Calculated properties

| compound | case | theory | remark | 0 K thermochemical limit for the reaction [eV] |
|---|---|---|---|---|
| dissociative electron ionisation of an isolated Te(SiH<sub>3</sub>)Cl molecule into Te(SiH<sub>3</sub>)⁺, atomic chlorine and 2 outgoing electrons | - | ωB97M-V//ωB97X-D3(BJ) | not checked against measurements | 11.02 |
| the gas-phase dissociative electron attachment e⁻ + InH2F → InH2⁻ + F | - | PBE0-D3(BJ)//ωB97X-D3(BJ) | not checked against measurements | 3.62 |
| the gas-phase dissociative ionization e⁻ + TiCl → Ti⁺ + Cl + 2 e⁻ | - | PBE0-D3(BJ)//ωB97X-D3(BJ) | not checked against measurements | 11.12 |
| gas-phase DEA channel AsH(NH<sub>2</sub>) + e⁻ → AsH⁻ + NH<sub>2</sub> | - | r2SCAN-D4//ωB97X-D3(BJ) | not checked against measurements | 1.60 |
| the gas-phase dissociative electron attachment e⁻ + Mo(CO)2(NO) → Mo(CO)(NO)⁻ + CO | - | ωB97M-V//ωB97X-D3(BJ) | not checked against measurements; spin-contaminated | 0.32 |
| dissociative electron capture by gaseous TaCl<sub>2</sub>I to give TaCl<sub>2</sub> + I⁻ | - | PBE0-D3(BJ)//ωB97X-D3(BJ) | not checked against measurements; a ground state's spin is unsure | 0.37 |
| gas-phase dissociative electron attachment e⁻ + Pt(MeCp)Me → PtMe + MeCp⁻ | - | r2SCAN-D4//ωB97X-D3(BJ) | not checked against measurements; a ground state's spin is unsure | 1.08 |
| gas-phase dissociative ionization e⁻ + WCp(CO)(NO) → WCp(NO)⁺ + CO + 2 e⁻ | - | r2SCAN-D4//ωB97X-D3(BJ) | not checked against measurements; the double hybrid and the other functionals disagree; a ground state's spin is unsure | 9.25 |
| the gas-phase dissociative ionization e⁻ + ZrF2Cl → ZrFCl + F⁺ + 2 e⁻ | - | ωB97M-V//ωB97X-D3(BJ) | not checked against measurements | 24.33 |
| the gas-phase dissociative electron attachment e⁻ + NEtMe2 → (CH3)2NCHCH3⁻ + H | parent molecule: ethyldimethylamine | ωB97M-V//ωB97X-D3(BJ) | not checked against measurements | 4.19 |
| gas-phase dissociative ionization e⁻ + CuCl(SMe2) → CuCl⁺ + Me2S + 2 e⁻ | - | r2SCAN-D4//ωB97X-D3(BJ) | not checked against measurements | 11.89 |
| gas-phase dissociative ionization e⁻ + GaMe2Cl → GaMe2 + Cl⁺ + 2 e⁻ | - | PBE0-D3(BJ)//ωB97X-D3(BJ) | not checked against measurements | 17.64 |